DFT (r2SCAN) predicts that Cs4Zn3F10 (No. 64) has a root-mean-square displacement of Cs along one axis at 0 K of 0.046 Å, a root-mean-square displacement of Zn along one axis at 0 K of 0.045 Å and a root-mean-square displacement of F along one axis at 0 K of 0.071 Å.
DFT (r2SCAN) predicts that Er4Ir7Ge6 (No. 229) has a root-mean-square displacement of Er along one axis at 0 K of 0.033 Å, a root-mean-square displacement of Ir along one axis at 0 K of 0.028 Å and a root-mean-square displacement of Ge along one axis at 0 K of 0.036 Å.
DFT (r2SCAN) gives In3O3N (No. 166) a root-mean-square displacement of In along one axis at 0 K of 0.033 Å, a root-mean-square displacement of O along one axis at 0 K of 0.055 Å and a root-mean-square displacement of N along one axis at 0 K of 0.051 Å.
r²SCAN+rVV10 gives Ta2Te (P4/nmm) a root-mean-square displacement of Ta along one axis at 0 K of 0.030 Å and a root-mean-square displacement of Te along one axis at 0 K of 0.036 Å.
DFT (r2SCAN) predicts that CaZnF4 (No. 88) has a root-mean-square displacement of Ca along one axis at 0 K of 0.048 Å, a root-mean-square displacement of Zn along one axis at 0 K of 0.047 Å and a root-mean-square displacement of F along one axis at 0 K of 0.067 Å.
r²SCAN+rVV10 gives ordered W0.5Mo0.5S2 (No. 187) a root-mean-square displacement of W along one axis at 0 K of 0.027 Å, a root-mean-square displacement of Mo along one axis at 0 K of 0.031 Å and a root-mean-square displacement of S along one axis at 0 K of 0.044 Å.
DFT (r2SCAN) gives Na5Eu4Si4O16F (I-4) a root-mean-square displacement of Na along one axis at 0 K of 0.074 Å, a root-mean-square displacement of Eu along one axis at 0 K of 0.032 Å, a root-mean-square displacement of Si along one axis at 0 K of 0.041 Å, a root-mean-square displacement of O along one axis at 0 K of 0.061 Å and a root-mean-square displacement of F along one axis at 0 K of 0.066 Å.
DFT (r2SCAN) predicts that Sc6MoO12 (R-3) has a root-mean-square displacement of Sc along one axis at 0 K of 0.042 Å, a root-mean-square displacement of Mo along one axis at 0 K of 0.031 Å and a root-mean-square displacement of O along one axis at 0 K of 0.055 Å.
DFT (r2SCAN) gives K3Zn(NO3)Cl4 (Pnma) a root-mean-square displacement of K along one axis at 0 K of 0.070 Å, a root-mean-square displacement of Zn along one axis at 0 K of 0.054 Å, a root-mean-square displacement of N along one axis at 0 K of 0.062 Å, a root-mean-square displacement of Cl along one axis at 0 K of 0.072 Å and a root-mean-square displacement of O along one axis at 0 K of 0.079 Å.
DFT (r2SCAN) gives Zn3ScGaO6 (No. 160) a root-mean-square displacement of Zn along one axis at 0 K of 0.042 Å, a root-mean-square displacement of Sc along one axis at 0 K of 0.042 Å, a root-mean-square displacement of Ga along one axis at 0 K of 0.036 Å and a root-mean-square displacement of O along one axis at 0 K of 0.053 Å.
DFT (r2SCAN) predicts that A15 V3Co has a root-mean-square displacement of V along one axis at 0 K of 0.039 Å and a root-mean-square displacement of Co along one axis at 0 K of 0.038 Å.
r²SCAN+U predicts that ferric selenite (No. 176) has a root-mean-square displacement of Fe along one axis at 0 K of 0.044 Å, a root-mean-square displacement of Se along one axis at 0 K of 0.040 Å and a root-mean-square displacement of O along one axis at 0 K of 0.064 Å.
DFT (r2SCAN) predicts that jeremejevite (Al6(BO3)5F3) has a root-mean-square displacement of Al along one axis at 0 K of 0.042 Å, a root-mean-square displacement of B along one axis at 0 K of 0.049 Å, a root-mean-square displacement of O along one axis at 0 K of 0.049 Å and a root-mean-square displacement of F along one axis at 0 K of 0.052 Å.
DFT (r2SCAN) predicts that DyCoIn5 (No. 123) has a root-mean-square displacement of Dy along one axis at 0 K of 0.033 Å, a root-mean-square displacement of Co along one axis at 0 K of 0.044 Å and a root-mean-square displacement of In along one axis at 0 K of 0.040 Å.
DFT (r2SCAN) gives Mg3CrN4 (No. 31) a root-mean-square displacement of Mg along one axis at 0 K of 0.052 Å, a root-mean-square displacement of Cr along one axis at 0 K of 0.035 Å and a root-mean-square displacement of N along one axis at 0 K of 0.054 Å.
r²SCAN+U gives MnVO(PO4) (No. 2) a root-mean-square displacement of Mn along one axis at 0 K of 0.044 Å, a root-mean-square displacement of V along one axis at 0 K of 0.038 Å, a root-mean-square displacement of P along one axis at 0 K of 0.039 Å and a root-mean-square displacement of O along one axis at 0 K of 0.055 Å.
DFT (r2SCAN) predicts that Heusler Ni2TiGa (No. 225) has a root-mean-square displacement of Ni along one axis at 0 K of 0.049 Å, a root-mean-square displacement of Ti along one axis at 0 K of 0.042 Å and a root-mean-square displacement of Ga along one axis at 0 K of 0.041 Å.
DFT (r2SCAN) predicts that olivine-type Mg2GeS4 has a root-mean-square displacement of Mg along one axis at 0 K of 0.061 Å, a root-mean-square displacement of Ge along one axis at 0 K of 0.041 Å and a root-mean-square displacement of S along one axis at 0 K of 0.052 Å.
r²SCAN+U gives manganese hexafluorosilicate (No. 148) a root-mean-square displacement of Mn along one axis at 0 K of 0.046 Å, a root-mean-square displacement of Si along one axis at 0 K of 0.043 Å and a root-mean-square displacement of F along one axis at 0 K of 0.063 Å.
DFT (r2SCAN) predicts that Y2SiO4S (No. 57) has a root-mean-square displacement of Y along one axis at 0 K of 0.036 Å, a root-mean-square displacement of Si along one axis at 0 K of 0.039 Å, a root-mean-square displacement of O along one axis at 0 K of 0.054 Å and a root-mean-square displacement of S along one axis at 0 K of 0.053 Å.
r²SCAN+U predicts that Ba2YFeO5 (P21/c) has a root-mean-square displacement of Ba along one axis at 0 K of 0.039 Å, a root-mean-square displacement of Y along one axis at 0 K of 0.035 Å, a root-mean-square displacement of Fe along one axis at 0 K of 0.039 Å and a root-mean-square displacement of O along one axis at 0 K of 0.065 Å.
DFT (r2SCAN) predicts that HfBeSi (No. 194) has a root-mean-square displacement of Hf along one axis at 0 K of 0.028 Å, a root-mean-square displacement of Be along one axis at 0 K of 0.062 Å and a root-mean-square displacement of Si along one axis at 0 K of 0.044 Å.
DFT (r2SCAN) gives ThCr2Si2-type LaCo2Si2 (I4/mmm) a root-mean-square displacement of La along one axis at 0 K of 0.034 Å, a root-mean-square displacement of Co along one axis at 0 K of 0.040 Å and a root-mean-square displacement of Si along one axis at 0 K of 0.048 Å.
r²SCAN+rVV10 gives Cs2TeI6 (Fm-3m) a root-mean-square displacement of Cs along one axis at 0 K of 0.058 Å, a root-mean-square displacement of Te along one axis at 0 K of 0.041 Å and a root-mean-square displacement of I along one axis at 0 K of 0.054 Å.
DFT (r2SCAN) gives barium aluminum tantalate (No. 225) a root-mean-square displacement of Ba along one axis at 0 K of 0.032 Å, a root-mean-square displacement of Al along one axis at 0 K of 0.045 Å, a root-mean-square displacement of Ta along one axis at 0 K of 0.025 Å and a root-mean-square displacement of O along one axis at 0 K of 0.053 Å.
DFT (r2SCAN) predicts that SmMg2H7 (No. 92) has a root-mean-square displacement of Sm along one axis at 0 K of 0.036 Å, a root-mean-square displacement of Mg along one axis at 0 K of 0.057 Å and a root-mean-square displacement of H along one axis at 0 K of 0.138 Å.
DFT (r2SCAN) gives V3Fe (No. 223) a root-mean-square displacement of V along one axis at 0 K of 0.040 Å and a root-mean-square displacement of Fe along one axis at 0 K of 0.038 Å.
r²SCAN+rVV10 gives matlockite-type bismuthyl chloride a root-mean-square displacement of Bi along one axis at 0 K of 0.032 Å, a root-mean-square displacement of O along one axis at 0 K of 0.055 Å and a root-mean-square displacement of Cl along one axis at 0 K of 0.058 Å.
r²SCAN+rVV10 gives Cs2NaYSb2 (No. 72) a root-mean-square displacement of Cs along one axis at 0 K of 0.053 Å, a root-mean-square displacement of Na along one axis at 0 K of 0.075 Å, a root-mean-square displacement of Y along one axis at 0 K of 0.043 Å and a root-mean-square displacement of Sb along one axis at 0 K of 0.045 Å.
DFT (r2SCAN) gives Nb6AlTe (Pm-3) a root-mean-square displacement of Nb along one axis at 0 K of 0.036 Å, a root-mean-square displacement of Al along one axis at 0 K of 0.050 Å and a root-mean-square displacement of Te along one axis at 0 K of 0.032 Å.
r²SCAN+rVV10 gives cadmium tin phosphide chalcopyrite a root-mean-square displacement of Cd along one axis at 0 K of 0.045 Å, a root-mean-square displacement of Sn along one axis at 0 K of 0.039 Å and a root-mean-square displacement of P along one axis at 0 K of 0.050 Å.
r²SCAN+rVV10 predicts that CaMg2Sb2 (No. 164) has a root-mean-square displacement of Ca along one axis at 0 K of 0.056 Å, a root-mean-square displacement of Mg along one axis at 0 K of 0.061 Å and a root-mean-square displacement of Sb along one axis at 0 K of 0.039 Å.